| Formula | Space group | System | Method | Magnetic moment of Ga (in the lowest state) [μB] | Relaxation volume (in the lowest state) [Å³] | Shortest Ga-Ru distance (in the lowest state) [Å] | Shortest Ga-Si distance (in the lowest state) [Å] |
|---|---|---|---|---|---|---|---|
| RuSi | Pm-3m | Ga migration by the interstitial mechanism | DFT (r2SCAN) | 0 | 26.1 | 2.59 | 2.70 |